Computed values

intermetallic ZrNi₂Cu in No. 119
functional: PBEsol
Debye temperature (elastic): 400.2 K